CdGa$_{3}$Li$_{2}$Sc$_{6}$ (Immm) by DFT-PBEsol => energy of formation -0.41 eV/atom
MgY2Ag (P4mm) by LAK => density of states within about 0.2 eV of the Fermi level 1.160 states/eV per atom, mean Fermi velocity 2.587 10⁵ m/s
AgC$_{2}$Pd (R-3m) by DFT-PBEsol => volume 12.3 Å³/atom
arsenopyrite AsFeS by DFT-PBEsol (remark: without LO-TO splitting) => top optical phonon 471 cm-1
HfMoS$_{3}$Te (P3m1) by rVV10 => density of states within about 0.2 eV of the Fermi level 0.351 states/eV per atom, shear modulus (Hill average) 22.02 GPa, Young's modulus (Hill average) 57.28 GPa, elastic constant C11 141.2 GPa, elastic constant C12 55.94 GPa, elastic constant C13 12.72 GPa
Ag$_{2}$Ba$_{2}$S$_{5}$Sc$_{2}$Se (Cm) by DFT (r2SCAN) => density 4.807 g/cm³, mean distance to the nearest neighbour 2.681 Å, lattice constant a 17.16 Å, lattice constant b 3.956 Å, lattice constant c 8.541 Å, β of the conventional cell 102.5 °
IrLiSnZr (F-43m) by DFT-PBEsol => bulk modulus 152 GPa
MgN$_{6}$ (Fddd) by GLLB-SC => calculated band gap 6.90 eV
AuF$_{6}$Rb (R-3m) by hybrid DFT (HSE06) => lowest optical phonon at the zone centre (negative if imaginary) -26.48 cm⁻¹
Cu$_{2}$MgSr (P6$_{3}$/mmc) by PET-OMat-S (machine-learned potential) => lowest optical phonon at the zone centre (negative if imaginary) 43.83 cm⁻¹
Sc2HfPt2 (P-3m1) by PET-MAD-S 1.6 (machine-learned potential) => energy of formation -1.09 eV/atom
AuZn$_{2}$Zr (Fm-3m) by hybrid DFT (HSE06) => elastic constant C44 54.03 GPa, Poisson's ratio (Hill average) 0.349, longitudinal speed of sound in a polycrystal 4.136 km/s, transverse speed of sound in a polycrystal 1.994 km/s, elastic Debye temperature 261.3 K
Cd2HgS2Se (Cm) by DFT-PBEsol (remark: doubtful: it relaxed to a cell whose proportions differ from the given one's by over 8%) => highest zone-centre vibration of the computed cell 283.1 cm⁻¹
CNZr$_{4}$ (I-4m2) by PET-OMAD-S (machine-learned potential) => volume 16.5 Å³/atom
Mo$_{2}$NiRh (Cmmm) by LDA (VWN) => calculated band gap 0.00 eV
KNaIn2Si2 (P4mm) by LAK (remark: doubtful) => density of states within about 0.2 eV of the Fermi level 0.148 states/eV per atom